First-principles data

[r²SCAN] Fe3NiAs4 (Pm): G-modulus = 77.1 GPa, Young's modulus of elasticity = 184 GPa, Poisson's ratio (μ) = 0.19, calculated density = 7.77 g/cm³, bulk modulus (K) = 99.1 GPa, universal anisotropy index (5G_V/G_R + K_V/K_R − 6) = 0.31
[r²SCAN+U] Ni3O4 (Fd-3m): V_zz at the O nucleus = 2.88 ×10²¹ V/m², asymmetry parameter η of the O EFG tensor = 0.00, O NQCC (absolute value) = 1.78 MHz, highest nuclear quadrupole resonance frequency of oxygen = 0.535 MHz
[r²SCAN + spin-orbit coupling] Cs4AgI3 (Cmmm): spin splitting of the valence band = 0.00 meV, spin-splitting coefficient α_VB = 0.00 eV Å, conduction-band spin splitting = 0.00 meV, conduction-band spin-splitting coefficient α = 0.00 eV Å
[r²SCAN] Sr2Zn7In (P-4m2): stiffness matrix element C11 = 95.7 GPa, stiffness matrix element C12 = 20.0 GPa, stiffness matrix element C13 = 46.2 GPa, stiffness matrix element C33 = 76.4 GPa, stiffness matrix element C44 = 32.2 GPa, stiffness matrix element C66 = 22.9 GPa